Simulation summary

| Crystal | Space group | Functional | Result |
|---|---|---|---|
| orthorhombic LuCuS2 | Pnma | DFT (r2SCAN) | r2SCAN electronic dielectric constant 7.27 |
| tetragonal MgPt2Cd | P4/mmm | DFT (r2SCAN) | average volume per atom 16.2 Å³/atom |
| orthorhombic Zn5Ga | Cmmm | DFT (r2SCAN) | crystallographic density Dx 7.39 g cm⁻³; ΔE vs. competing phases 48 meV atom⁻¹; cohesive energy Ec 1.64 eV/atom; D(EF) 0.29 per eV per atom |
| hexagonal KPtB | P-6m2 | DFT (r2SCAN) | photon-energy span of the optically clear window above the lowest-lying plasmon mode 0.00 eV; width of the photon-energy interval showing hyperbolic behaviour 1.26 eV; C* 21; lightness L* 64; CIE a* 0.00; CIELAB b* -21 |